β-AlNi, +0.75% equibiaxial strain in (111)
functional: EAM (force field)
E(ε) − E(0): 1.403 meV per atom
avg. in-plane stress (+ = tension): 2.600 GPa

VMn3O8 (Pmmm), +1.5% biaxial strain in the (010) plane
functional: PBEsol
remark: doubtful
calculated electronic band gap: 0.00 eV

GaPO4 (Pnma)
functional: PBEsol
electron band mass: 0.42 m_0

ordered ScTa0.5Nb0.5N2 (P3m1), pressurized to 2.5 GPa
functional: LDA
calculated electronic band gap: 0.00 eV

ZrSi2N4 (R3m)
functional: GFN1-xTB (tight binding)
remark: doubtful: it relaxed to a cell whose proportions differ from the given one's by over 8%
calculated electronic band gap: 1.22 eV

NiCoSi4 (C2/m), +3% biaxial strain parallel to (001), zero out-of-plane strain
functional: LDA
average nearest-neighbor distance ⟨dNN⟩: 2.322 Å
shortest bond length from Co to its first coordination sphere: 2.297 Å
maximum first-shell bond length around cobalt: 2.352 Å

RuW3 (P2/m), shear strain of +3.6% between the [010] and [100] directions
functional: TPSS
density of states within about 0.2 eV of the Fermi energy: 0.858 states/eV per atom
mean carrier speed at the Fermi energy: 4.453 10⁵ m/s

HgPb2TeO6 (Fm-3m)
functional: PBE
atomic volume: 15.0 Å³ per atom